Q: What does DFT-HSE06 give for LiBeGa$_{4}$As$_{5}$ in #82?
A: The theoretical band gap is 1.74 eV.